1. InAs (F-43m) with S on 6.25% of the As sites (1.1×10²¹ cm⁻³), periodic array of neutral dopants, at the undoped r2SCAN+rVV10 lattice, no spin-orbit coupling: LAK on r2SCAN geometries (remark: the same calculation in HSE06 missed its lab check; the sampled k-points may miss some valleys) upward shift of the absorption onset energy (pristine host, same electron density, uniform neutralising background) 1.411 eV, optical mass m_opt with the donors replaced by host atoms and jellium at the same free-electron count 0.270 m0, unscreened plasma frequency of the undoped host with the same number of electrons in a jellium background 2.38 eV
2. diamond-structure Ge (Fd-3m) in which Sb replaces 1.85% of the atoms (N_Sb = 8.1×10²⁰ cm⁻³), periodic dopants in charge state q = 0, undoped lattice parameters from r2SCAN, w/o SOC, CB edge taken as Ec(L): TASK on r2SCAN geometries (remark: the same calculation in HSE06 missed its lab check; the sampled k-points may miss some valleys) upward shift of the absorption onset energy (pristine host, same electron density, uniform neutralising background) 0.564 eV, optical mass m_opt with the donors replaced by host atoms and jellium at the same free-electron count 0.170 m0, unscreened plasma frequency of the undoped host with the same number of electrons in a jellium background 2.56 eV